Calculated properties

At the ωB97M-V//ωB97X-D3(BJ) level, the reaction CClI(g) + e⁻ → CI⁺(g) + Cl⁻(g) + e⁻ (remark: not checked against measurements) shows a thermodynamic threshold (T = 0 K) of 8.43 eV. According to CCSD(T)//ωB97X-D3(BJ), the gas-phase electron-impact dissociative ionization e + LaCl₃(C₂H₄) → LaCl₂(C₂H₄)⁺ + Cl + 2e (remark: not checked against measurements) has a thermodynamic threshold (T = 0 K) of 10.90 eV. According to ωB97M-V//ωB97X-D3(BJ), gas-phase negative ion formation via e⁻ + SiH(OH)₂ → Si(OH)₂ + H⁻ (remark: not checked against measurements) has a thermodynamic threshold (T = 0 K) of 0.79 eV. According to PBE0-D3(BJ)//ωB97X-D3(BJ), the gas-phase dissociative electron attachment e⁻ + ZnMe(NHMe) → Zn(NHMe) + CH3⁻ (remark: not checked against measurements) has a thermodynamic threshold (T = 0 K) of 3.21 eV. At the PBE0-D3(BJ)//ωB97X-D3(BJ) level, the ionizing collision of an electron with a free CF₃O molecule producing COF₂ + F⁺ + 2e (parent molecule: trifluoromethoxy radical) (remark: not checked against measurements) shows a thermodynamic threshold (T = 0 K) of 18.56 eV. According to PBE0-D3(BJ)//ωB97X-D3(BJ), the gas-phase ion-pair formation e⁻ + TaPhF4 → TaPhF3⁺ + F⁻ + e⁻ (remark: not checked against measurements) has a thermodynamic threshold (T = 0 K) of 9.26 eV. At the ωB97M-V//ωB97X-D3(BJ) level, the ionizing collision of an electron with a free RuFCl₂ molecule producing RuFCl + Cl⁺ + 2e (remark: not checked against measurements) shows a thermodynamic threshold (T = 0 K) of 15.33 eV. At the r2SCAN-D4//ωB97X-D3(BJ) level, the gas-phase dissociative electron attachment e⁻ + MoO2FCl → MoOFCl⁻ + O (remark: not checked against measurements) shows a thermodynamic threshold (T = 0 K) of 4.80 eV. According to ωB97M-V//ωB97X-D3(BJ), the gas-phase dissociative electron attachment e⁻ + GeHMeCl2 → GeHMeCl + Cl⁻ (remark: not checked against measurements) has a thermodynamic threshold (T = 0 K) of 0.60 eV. According to B2GP-PLYP-D3(BJ)//ωB97X-D3(BJ), the gas-phase dissociative ionization e⁻ + ZrCl3(acac) → ZrCl2(acac) + Cl⁺ + 2 e⁻ (acac: acetylacetonato) (remark: not checked against measurements) has a thermodynamic threshold (T = 0 K) of 17.18 eV. According to r2SCAN-D4//ωB97X-D3(BJ), the dissociative attachment of a free electron to TaCl₄(NC₄H₈) (gas phase, products TaCl₃(NC₄H₈)⁻ and Cl) (ligand: pyrrolidino) (remark: not checked against measurements; a ground state's spin is unsure) has a thermodynamic threshold (T = 0 K) of 3.11 eV. At the B2GP-PLYP-D3(BJ)//ωB97X-D3(BJ) level, the gas-phase DEA reaction e⁻ + BaO → Ba + O⁻ (remark: not checked against measurements) shows a thermodynamic threshold (T = 0 K) of 4.17 eV. At the PBE0-D3(BJ)//ωB97X-D3(BJ) level, the gas-phase dissociative ionization e⁻ + GeClBr2 → GeClBr + Br⁺ + 2 e⁻ (remark: not checked against measurements) shows a thermodynamic threshold (T = 0 K) of 13.32 eV. At the r2SCAN-D4//ωB97X-D3(BJ) level, the reaction SiF₂(SH)(g) + e⁻ → SiF(SH)⁺(g) + F⁻(g) + e⁻ (remark: not checked against measurements) shows a thermodynamic threshold (T = 0 K) of 10.72 eV. According to PBE0-D3(BJ)//ωB97X-D3(BJ), the dissociative attachment of a free electron to CBr₂I (gas phase, products CBr₂⁻ and I) (remark: not checked against measurements) has a thermodynamic threshold (T = 0 K) of -0.08 eV. At the ωB97M-V//ωB97X-D3(BJ) level, the gas-phase ion-pair dissociation e⁻ + CH₂FCH=CH₂ → CHFCHCH₂⁺ + H⁻ + e⁻ (parent molecule: 3-fluoropropene) (remark: not checked against measurements) shows a thermodynamic threshold (T = 0 K) of 10.56 eV.